Calculated properties

When a shorted capacitor of polar (Pca21) Hf0.5Zr0.5O2 (001) between W(110) electrodes (8 cation planes thick, ordered alloy, bcc W strained to fit the film, abrupt single-domain model, polarization counted from cubic fluorite, with 1/6 O added for each outermost cation at its top interface, at the top electrode) is calculated with r²SCAN+rVV10 (remark: this method missed its lab check; includes any change in the interface's bonding), the change in electron barrier height on polarisation reversal (pointing away from the electrode minus towards it) is -0.44 eV and the effective screening length λ_eff is -0.033 Å.

When one CO2 molecule in amorphous TiSi2O6 (at one cell's lowest site, centred 3.05 Å from the nearest atom of the undisturbed glass, closest contact O to O 3.04 Å, at rest) is calculated with r²SCAN+rVV10 (remark: a learned potential made the glass; for the intact gas, which may also react with the glass), the harmonic vibrational frequency of the guest's highest mode with the glass atoms frozen is 2410 cm^-1, the 2nd highest harmonic vibrational wavenumber of the guest in the rigid glass is 1350 cm^-1, the 3rd highest harmonic frequency of the guest (host atoms fixed) is 640 cm^-1, the 4th highest harmonic eigenfrequency of the guest with the glass immobilised is 630 cm^-1, the 5th highest harmonic eigenfrequency of the guest with the glass immobilised is 110 cm^-1 and the 6th highest harmonic eigenfrequency of the guest with the glass immobilised is 80 cm^-1.

When the reaction La-O + HCl → La-Cl + H-O of one molecule with one La-O bond in La2Si2O7 (amorphous) (average of 3 typical bonds) is calculated with rev-vdW-DF2 on r²SCAN+rVV10 geometries (remark: the same calculation in r2SCAN+rVV10 missed its lab check on reaction energies; a learned potential made the glass; the search is unsure in glasses with a metal; at some sites the attacked bond doesn't fully break; at some sites it includes a lasting rearrangement of the glass), the ΔE_rxn (vs. free molecule + empty glass, negative = favourable) is 0.06 eV.

When an O atom (bonded to 2 In, 1 Ga and 1 Zn; 2.94 Å from the defect) at interstitial H (charge +1; as a hydroxyl; nearest metals Ga at 2.3 Å, Ga at 2.6 Å, In at 2.6 Å, In at 3.0 Å and Ga at 3.0 Å) in amorphous In-Ga-Zn oxide (In:Ga:Zn = 2:3:1) is calculated with r2SCAN (remark: such values missed their lab check; a learned potential made the glass), the oxygen-17 quadrupolar coupling C_Q is -2.29 MHz and the EFG asymmetry parameter η is 0.83.

We ran r2SCAN on a Zn atom (bonded to 4 O; 3.50 Å from the defect) at interstitial H (charge +1; as a hydroxyl; nearest metals Zn at 2.4 Å, Zn at 2.4 Å, Zn at 2.4 Å, Zn at 2.7 Å and Ga at 2.7 Å) in a-GaZnO (Ga:Zn = 1:1) (remark: such values missed their lab check; a learned potential made the glass; the sign means little, as η is near 1) and found that its electric quadrupole interaction constant C_Q(⁶⁷Zn) is -14.9 MHz and its EFG asymmetry parameter η is 0.90.

When a surface O atom (bonded to In, and to Zr of the adsorbate; 0.6 Å above the adsorbate-free surface's top heavy atom) beside the adsorbed product of the step O-H* + ZrCp(NMe2)3 → O-Zr(C5H5)(NMe2)2* + HNMe2 on hydroxylated bixbyite In2O3(111), with 3.4 bridging OH per nm² (coverage 0.56 per nm²) is calculated with PBEsol ΔSCF on r²SCAN+rVV10 geometries (remark: its lab check passed, but had no case like this; the product may have lower forms), the BE(O 1s) relative to E_vac of the surface prior to adsorption (single-line experimental calibration) is 534.31 eV and the oxygen 1s core-electron binding energy shift (ΔCEBE) from the same level in the substrate is 0.26 eV.

We ran r²SCAN on HSE06 geometries on the O–Sn complex (OAs–SnGa) in gallium monoarsenide (GaAs) (charge +1, spin 1/2, about C3v symmetry, nucleus: Ga with 4 As at 2.45 to 2.46 Å, 8.11 Å from the atom with the most spin, mean of 3 alike) (remark: this charge is never the stable one; the isotropic part lacks core polarization; in a test radical the isotropic part was over 25% off the all-electron value) and found that its gallium-69 contact hyperfine constant is 11.8 MHz and its anisotropic part (A∥ − a_iso)/2 of the ⁶⁹Ga hyperfine interaction is 1.74 MHz.

We ran DLPNO-CCSD(T)/CBS//B3LYP-D4 plus ωB97M-V/SMD solvation on the reaction of HF with In(OH)2(H2O)–AsH2 (model compound for InAs) that cleaves the In–As linkage in aqueous solution (no explicit water beyond the model, etchant concentration 1 mol·L⁻¹, initial binding of the new group at the metal) (remark: this method missed its lab check; the metal has fewer neighbors than in many solids, so may react far more easily than its film; the metal may hold too few waters; ωB97M-V's barriers on metals are below measured ones) and found that its free energy of activation ΔG_act (25 °C, max. rise from reactants or any prior minimum, even off-path) is 124.3 kJ mol⁻¹ and its per-bond log10 TST rate (rate in s⁻¹) for 1 M etchant at T = 25 °C is -9.0.